Simulation summary

vacant O site near the interface of the HfO2/SiO2 stack on the (001) face of Si, 2.8 Å into the amorphous HfO2 from interface 3, the second interface of SiO2 with HfO2, at a site bonded to 4 Hf, Fermi level at the VBM of Si, against O2 molecules; HSE06 (remark: one site in one model; not checked against measurements); defect formation energy E_f for q = 0: 6.23 eV
CH3O adsorbate on Rh(211) predosed with 1.7 hfac per square nanometre, 1.78 nm² cell, hfac: hexafluoroacetylacetonate; optB88-vdW//rev-vdW-DF2 (remark: the same calculation in rev-vdW-DF2 missed its lab check on clean surfaces; the layer has a lower arrangement that the search missed; the search may have missed a lower arrangement of the layer); E_f [CH4(g)/H2O(g)/H2(g) reference]: 0.24 eV
O vacancy in amorphous In–Ga–Zn–O with a cation ratio In:Ga:Zn of 2:1:3, mean over 4 sites with 1 In + 1 Ga + 2 Zn around the O site, Fermi level at the conduction band minimum, against ½O2; HSE06 (remark: a learned potential made the glass; not checked against measurements); E^f (q = +2): 2.52 eV
V_Si near the nitrided SiO2/4H-SiC interface on the polar faces, 6.4 Å into the 4H-SiC from interface 2, the C face, (000-1), of 4H-SiC against nitrided SiO2, at a site bonded to 4 C, Fermi level at the VBM of 4H-SiC, against Si; HISS (remark: one site in one model; not checked against measurements); defect formation energy E_f for q = -1: 10.01 eV; defect formation energy E_f for q = -2: 12.78 eV; defect formation energy E_f for q = -3: 15.90 eV; defect formation energy E_f for q = -4: 19.52 eV
substitutional Ga on an Al site near the amorphous Al2O3/amorphous InGaZnO4 interface, 0.4 Å into the amorphous Al2O3 from interface 2, at a site bonded to 4 O, Fermi level at the VBM of amorphous InGaZnO4, against α-Ga and fcc Al; r2SCAN (remark: one site in one model; not checked against measurements); defect formation energy E_f for q = 0: 3.09 eV
CH2CC(O)O adsorbate on Ir(100); optB88-vdW//rev-vdW-DF2 (remark: the same calculation in rev-vdW-DF2 missed its lab check); E_f [CH4(g)/H2O(g)/H2(g) reference]: 3.08 eV
near-interfacial V_O in an amorphous HfO2/In2O3 bilayer, both layers amorphous, at a depth of 1.0 Å in amorphous HfO2 from interface 1, with 3 Hf and 1 In nearest neighbors, E_F = E_VBM of a-In2O3, relative to molecular O2; r2SCAN (remark: one site in one model; not converged with the cell's size; a lower structure may be missing; not checked against measurements); defect formation energy E_f for q = +2: 0.75 eV
Ni(CH2CHCH2)(CH2CHCH) adsorbate on NiAl(100), Al-terminated; r2SCAN+rVV10//rev-vdW-DF2 (remark: the same calculation in rev-vdW-DF2 missed its lab check); formation energy w.r.t. Ni(s) + CH4(g) + H2(g): 3.88 eV
Si vacancy near the interface of pseudomorphic Si0.5Ge0.5 on Si(001), 4.8 Å into the Si from interface 1, at a site bonded to 4 Si, Fermi level at the VBM of Si0.5Ge0.5, against Si; HSE06 (remark: one site in one model; a nearby site is lower; a lower state of another sort isn't counted; not checked against measurements); defect formation energy E_f for q = +2: 4.95 eV
Hf on Si's site near the interface of pseudomorphic Si0.75Ge0.25 on Si(001), 2.1 Å into the Si0.75Ge0.25 from interface 1, at a site bonded to 4 Si, Fermi level at the VBM of Si0.75Ge0.25, against hcp Hf and Si; HISS (remark: one site in one model; includes a wider rearrangement of the stack; a hybrid's energy for a metal is a doubtful reference; not checked against measurements); defect formation energy E_f for q = +2: 3.15 eV
O vacancy near the interface of SiO2 on Si3N4 (model 2), 3.2 Å from interface 1 in a-SiO2, coordinated by 2 Si, E_F at the a-Si3N4 VBM, chemical potential referenced to O2 molecules; r2SCAN (remark: one site in one model; not checked against measurements); defect formation energy E_f for q = +2: 6.92 eV; defect formation energy E_f for q = +1: 7.02 eV; defect formation energy E_f for q = 0: 5.84 eV; defect formation energy E_f for q = -1: 9.17 eV
N on O's site near the interface of amorphous SiO2 on amorphous InGaZnO4, 5.5 Å into the amorphous SiO2 from interface 1, at a site bonded to 2 Si, Fermi level at the VBM of amorphous InGaZnO4, against N2 molecules and O2 molecules; HISS (remark: one site in one model; includes a wider rearrangement of the stack; not converged with the cell's size; an unsure charge correction; not checked against measurements); defect formation energy E_f for q = +5: -0.94 eV; defect formation energy E_f for q = +4: -0.24 eV; defect formation energy E_f for q = +3: 0.35 eV